Calculations on CoFe5Mn2 (space group #12) with MEAM (force field) yield a shear sound speed (polycrystalline) of 3.083 km s⁻¹ and a Debye characteristic temperature from elastic data of 451.7 K.

Calculations on Mn substituting for Si (next to 4 Ge) in Ge2Si (space group C2/m) (25% Mn) with DFT (LDA) yield a computed energy gap between occupied and unoccupied states of 0.000 eV.

Calculations on InB3P2Sb2(11-20) surface (space group #160) (thickness t = 7.4 Å) with PBE+D3(BJ) (remark: doubtful: it includes the strain energy of another functional's geometry) yield an E_surf of 0.89 J m⁻².

With Stillinger-Weber (force field), we obtain for Cd3Zn2S3Se2 (space group R3m) a lowest optical phonon frequency at Γ (imaginary shown as negative) of 50.10 cm⁻¹.

Calculations on a sheet of MoSeTe (space group P-3m1) (2 layers) with rev-vdW-DF2 yield an average nearest-neighbor distance ⟨dNN⟩ of 2.609 Å, a z_max − z_min of the atomic positions of 10.45 Å and an average interlayer distance d of 7.032 Å.

Calculations on CoB(001) surface (space group #62) (thickness t = 3.9 Å) with DFT-PBEsol yield a vacuum work function of 5.32 eV.

Calculations on a 2D slab of Sb2Se2Te (space group #166) (1-layer slab) with PBE+D3 yield an ionization potential of 5.41 eV.

With DFT-PBEsol, we obtain for a Ta_Nb center in Nb2CP (space group #194) (1/16 substitution) a N(E) within ~0.4 eV of EF of 0.336 states/eV per atom.

Calculations on MnP-type NiSi(001) surface (space group #62) (thickness t = 5.5 Å) with DFT (LDA) (remark: doubtful: it includes the strain energy of another functional's geometry) yield an E_surf of 2.19 J m⁻².

Calculations on FeCoPt (space group Imm2) with MACE-MPA-0 (machine-learned potential) yield a compression modulus of 202 GPa.

With GFN1-xTB (tight binding), we obtain for ordered GaSb0.25As0.75 (space group #215) a GH of 25.19 GPa, an E_VRH of 65.87 GPa, a stiffness matrix element C11 of 81.37 GPa, a stiffness matrix element C12 of 44.79 GPa, a stiffness matrix element C44 of 31.22 GPa and a polycrystalline Poisson's ratio ν (Hill average) of 0.307.

With HSEsol, we obtain for SnOS (space group #198) a computed width of the largest electronic gap close to EF of 0.590 eV and a computed energy gap between occupied and unoccupied states of 0.590 eV.

With DFT-PBEsol, we obtain for the (11-20) surface of TiS (space group P-6m2) (6.4 Å film) an E_surf of 1.94 J m⁻².

Calculations on a v_Si[0] center (site 1 of 2) in Ge5Si (space group #146) (supercell of 24 atoms, under germanium-rich conditions) with rev-vdW-DF2 (remark: doubtful: it includes the strain energy of another functional's geometry) yield an energy of formation of 1.90 eV.

With DFT (LDA), we obtain for a v_Se[0] center in ordered PbSe0.5Te0.5 (space group #166) (vs. pure elements, 28 atoms/cell) (remark: doubtful) an energy of formation of 2.02 eV.

With DFT-PBEsol, we obtain for an Y_Zr center (site 1 of 2) in a sheet of TaZr2HfS8 (1/4 substitution) a vacuum work function of 5.35 eV.

With DFT-PBEsol, we obtain for a v_Ta[0] center in Co2TaZr2Si3 (space group #36) (periodic cell with 48 atoms) an average outward relaxation of the first-neighbor shell around the defect of -0.033 Å and a maximum change in position of a host atom of 0.156 Å.

With DFT-PBEsol, we obtain for a v_Li[0] center (5-fold site) in TaAlLi4O6 (space group #38) (periodic cell with 36 atoms) an average outward relaxation of the first-neighbor shell around the defect of 0.106 Å and a maximum change in position of a host atom of 0.185 Å.

Calculations on an As_Te center in Pb3S2Te (space group #164) (1/4 substitution) with LAK yield a computed width of the largest electronic gap close to EF of 0.790 eV and a computed energy gap between occupied and unoccupied states of 0.000 eV.

With DFT-HSE06, we obtain for a N_O center (next to 2 La, 2 Lu and 1 Y) in LuYLa2O6 (space group #6) (1/24 substitution) (remark: doubtful) a computed width of the largest electronic gap close to EF of 2.317 eV.

Calculations on SnGe2Se2Te(11-20) surface (space group #156) (thickness t = 6.2 Å) with DFT-PBE yield a computed Eg (direct) of 0.908 eV.

Calculations on zinc-blende Si0.5Sn0.5(110) surface (slab thickness 6.4 Å, H-passivated) with HSE06@PBE yield an ionization potential of 5.04 eV.

With DFT (LDA), we obtain for Ru2Mg3(001) surface (space group #213) (thickness t = 5.2 Å) (remark: doubtful: it includes the strain energy of another functional's geometry) an E_surf of 1.78 J m⁻².

With r²SCAN+D3(BJ), we obtain for a 2D slab of ordered In0.5Ga0.5S (space group #164) (2-layer slab) a CBM effective mass of 0.22 m0.